DFT results

r²SCAN+rVV10 shifted to the HSE06 gap predicts that BaSc2Te4 (Pnma) has a refractive index for 589 nm light polarised parallel to the a-axis of 3.59, a refractive index at 589 nm for light polarized along b of 4.01 and a RI at 589 nm (along c) of 3.79. r²SCAN shifted to the HSE06 gap predicts that MoN₂ (#187) has a n_o(589 nm) of 4.46 and a RI at 589 nm (along c) of 3.98.